Calculated properties

a Si vacancy near the interface of nitridated SiO<sub>2</sub> with the polar faces of 4H-SiC (3.2 Å into the 4H-SiC from interface 1, the Si face, (0001), of 4H-SiC against nitrided SiO2, at a site bonded to 4 C) was studied in TASK (remark: one site in one model; the defect moves or rebonds away from this site; its rebonding leaves an atom further out short of a bond; the same calculation in HSE06 missed its lab check), where its +2/+1 CTL referenced to the 4H-SiC VBM equals 0.73 eV. The ligand transfer F* + In(CH3)3 → CH3* + InF(CH3)2, which hands CH3 to a top Hf atom (originally bonded to 6 F) on HfF<sub>4</sub> surface with (100) orientation (lateral cell area of 1.52 nm²) was studied in ωB97M-V//r²SCAN+rVV10 (remark: not checked against measurements), where its pre-reaction adsorption energy, negative for a bound state equals -1.09 eV, its energy of reaction between the separated reactants and the separated products equals 1.00 eV, its E(adsorbed products) − E(separated reactants) equals -1.17 eV and its energy to desorb the gaseous product equals 2.17 eV. wurtzite GaN with Lu on 33.3% of the cation sites ((0001) film at -2% biaxial strain, one quasi-random Ga32Lu16N48 cell, uniform polarization reversal through the layered hexagonal structure) was studied in PBEsol (remark: the same calculation in r2SCAN+rVV10 missed its lab check; real films switch at far lower fields), where its forward-switching intrinsic E<sub>c</sub>, from the steepest gradient of the energy–polarization path equals 34.5 MV/cm and its intrinsic E<sub>c</sub> from the steepest slope of the path (backward) equals 36.1 MV/cm. A F substitutional on O next to a Lu substitutional on Hf (FO–LuHf) in monoclinic HfO<sub>2</sub> [P2<sub>1</sub>/c] (net charge 0, at the O lattice position having 3 Hf atoms 2.04 to 2.14 Å away) was studied in r2SCAN (remark: such values missed their lab check, which had only other elements; the frozen core may make Hf's shifts 10 to 20% too large), where its initial-state ΔBE(Hf 4f) vs. defect-free crystal (single atom at r = 2.8 Å from defect center) equals 0.23 eV and its initial-state ΔBE(Hf 4f) vs. defect-free crystal (single atom at r = 3.1 Å from defect center) equals 0.25 eV. Within transition-state theory with Eckart tunneling on r²SCAN-D4//ωB97X-D3(BJ), the vapor-phase ligand metathesis of ZrH<sub>2</sub>Cl<sub>2</sub> with SiH<sub>4</sub> giving ZrH<sub>3</sub>Cl and SiH<sub>3</sub>Cl (remark: not checked against measurements) is found to have a log10(k<sub>∞</sub>/cm³ molecule⁻¹ s⁻¹) at 100 °C of -28.4, a log10(k<sub>∞</sub>/cm³ molecule⁻¹ s⁻¹) at 200 °C of -24.6, a log10(k<sub>∞</sub>/cm³ molecule⁻¹ s⁻¹) at 300 °C of -22.6 and a log10(k<sub>∞</sub>/cm³ molecule⁻¹ s⁻¹) at 400 °C of -21.2. the gas-phase silylation of the tantalum complex Ta((CH<sub>3</sub>)<sub>3</sub>CN)(N(CH<sub>3</sub>)<sub>2</sub>)3 by SiH<sub>2</sub>Cl<sub>2</sub> (products Ta((CH<sub>3</sub>)<sub>3</sub>CN)(N(CH<sub>3</sub>)<sub>2</sub>)2(SiHCl<sub>2</sub>) + HN(CH<sub>3</sub>)<sub>2</sub>) was studied in PW6B95-D3(BJ)//ωB97X-D3(BJ) (remark: not checked against measurements), where its H(products) − H(reactants) at 298 K equals 50.6 kJ/mol. Within harmonic transition-state theory on r²SCAN+rVV10//rev-vdW-DF2, the dissociation of adsorbed CH<sub>2</sub>CH(CH<sub>2</sub>)O into adsorbed CH<sub>2</sub>CHCH<sub>2</sub> and O on Pt(111) (remark: the same calculation in rev-vdW-DF2 missed its lab check on barriers) is found to have a base-10 logarithm of the forward reaction rate constant in s⁻¹ at 200 °C of 2.1, a base-10 logarithm of the forward reaction rate constant in s⁻¹ at 300 °C of 4.1, a base-10 logarithm of the forward reaction rate constant in s⁻¹ at 400 °C of 5.5 and a log₁₀(k_−1/s⁻¹), reverse step, per site with θ = 1 for each reacting adsorbate, T = 300 °C of 0.0. Within RPBE//rev-vdW-DF2, Co/Si-terminated CoSi<sub>2</sub>(110) with adsorbed N(CH<sub>3</sub>)<sub>2</sub> (remark: the same calculation in rev-vdW-DF2 missed its lab check) is found to have an E<sub>form</sub> (ref. CH<sub>4</sub>(g), NH<sub>3</sub>(g), H<sub>2</sub>(g)) of 1.93 eV. A Pt substitutional on Ga (PtGa) in cubic AsGa (charge -2, spin 1/2, about Cs symmetry, nucleus: As with 4 Ga at 2.45 to 2.47 Å, 6.1 Å from the atom with the most spin, mean of 2 alike) was studied in r²SCAN on HSE06 geometries (remark: the isotropic part lacks core polarization; in a test radical the isotropic part was over 25% off the all-electron value), where its A<sub>iso</sub>(⁷⁵As) equals 50.9 MHz and its ⁷⁵As dipolar hyperfine coupling A<sub>dip</sub> (A∥ = A<sub>iso</sub> + 2A_dip) equals 8.54 MHz. Within DD-RSH-CAM, Fe on In's site in InAl3P4 [P-43m] (an ordered alloy) (remark: this method missed its lab check on levels) is found to have a ZPL (e⁻ capture at q = 0) of 1.39 eV, a Franck–Condon shift for electron capture at charge 0 of 0.18 eV, a mean energy of the phonons coupled to electron capture by a center of charge 0 of 46 meV, a Huang–Rhys factor (lower bound) for electron capture in the 0 charge state of 3.8, a classical NMP barrier (e⁻ capture, initial charge state 0) of 2.11 eV and an emission peak energy for radiative electron capture in charge state 0 of 1.22 eV. Within harmonic transition-state theory on RPBE//rev-vdW-DF2, the reaction Sc(Me-amd)Cp2* → Sc(cyclo[CCHCHCHCH])(Me-amd)(Cp)* + H* on Al/Sc-terminated Al3Sc(111) precovered with 2.0 Me-amd per nm² (2.03 nm² cell, Me-amd: N,N'-dimethylacetamidinate) (remark: may be too fast, as any rise to the separated fragments isn't counted; the reactant is unbound in this method, so this means little) is found to have a base-10 logarithm of the forward reaction rate constant in s⁻¹ at 200 °C of -6.4, a base-10 logarithm of the forward reaction rate constant in s⁻¹ at 300 °C of -3.2 and a base-10 logarithm of the forward reaction rate constant in s⁻¹ at 400 °C of -0.9. A surface Si atom (bonded to O and 2 C, and to O of the adsorbate; 1.2 Å below the adsorbate-free surface's top heavy atom) beside reacted trifluoroacetylacetone (enol) (turned into C6H8F3O2 (with CH3 from the slab, on Si)) on α-cristobalite SiO2(101) with 2.4 OSiMe3 and 2.4 OH per nm² (coverage 0.61 per nm²) was studied in HSE06 ΔSCF on r²SCAN+rVV10 geometries (remark: its lab check passed, but had no case like this; one of several forms of this termination; other products may be lower), where its Si 2p3/2 BE (vs. E<sub>vac</sub> of the adsorbate-free surface, one-point calibration to experiment) equals 106.50 eV and its E<sub>B</sub>(Si 2p3/2) − E<sub>B</sub>(substrate Si 2p3/2) equals -1.37 eV. Within r²SCAN+rVV10, polar o-HfO<sub>2</sub> co-doped on the cation sublattice with Sc (9.38%) and V (9.38%) (cell relaxed to zero stress, single Hf<sub>26</sub>Sc<sub>3</sub>V<sub>3</sub>O<sub>64</sub> SQS, all units switched together through Pbcm, oxygen penetrating the cation planes) is found to have a volume per cation site at the transition state of 31.82 Å³ and a calculated VBM–CBM gap (at the transition state) of 2.04 eV. Within r²SCAN+rVV10, the reaction Mg* + 2 Cl* + PF3(g) → Mg vacancy + MgCl2(PF3)(g) at a top Mg atom (originally bonded to 5 Cl) on MgCl<sub>2</sub> surface with (10-14) orientation (lateral cell area of 1.56 nm²) (remark: not checked against measurements) is found to have a total reaction energy per atom removed of 3.01 eV. Ga_P at the In core of the 30° Shockley partial dislocation in cubic InP [F-43m] (Burgers vector 1/6⟨112⟩, line along ⟨110⟩, glide plane (111), core structure: glide set, with its core atoms paired along the line, one defect per 16.7 Å of line) was studied in HSE06 on r²SCAN geometries (remark: not checked against measurements), where its ground-state charge of the core-segregated defect, Fermi level 65% of the gap above the valence band edge equals 0.00 e, its ground-state charge of the defect in bulk material away from the dislocation, Fermi level 65% of the gap above the valence band edge equals -1 e, its bulk defect level (+1/0) above E<sub>v</sub> equals 0.52 eV, its bulk defect level (0/-1) above E<sub>v</sub> equals 0.77 eV and its bulk defect level (-1/-2) above E<sub>v</sub> equals 1.09 eV. A C atom (in C4F6; bonded to 2 C and F) of reacted hexafluorobutadiene (inserted into a surface Ge-Si bond) on Si<sub>0.5</sub>Ge<sub>0.5</sub>(100) with Si–OH and Ge–H on every dimer, alternating sides along the dimer row (coverage 0.82 × 10¹⁴ cm⁻²) was studied in HSE06 ΔSCF on r²SCAN+rVV10 geometries (remark: not checked against measurements; one random arrangement of the alloy; other products may be lower; less sure, as electrons probably drifted into a level that the hole pulls down), where its core-level C 1s binding-energy shift relative to C bonded to 2 C and F in gaseous C<sub>4</sub>F<sub>6</sub> equals -2.06 eV.